First-principles data

EAM (force field) run on Au1 Ni2 Ta2 (P4/mbm) finished: softest optical mode frequency at q = 0 (negative if unstable) = 53.51 cm-1